Computed values

Compound & System & Functional & Shortest Ga-F distance [Å] & Ga-S distance [Å] \\
\hline
gaseous GaF3(SMe2)⁺ & doublet, in loosely held pieces, cation of: (dimethyl sulfide)trifluorogallium & ωB97X-D3(BJ) & 1.714 & 4.405 \\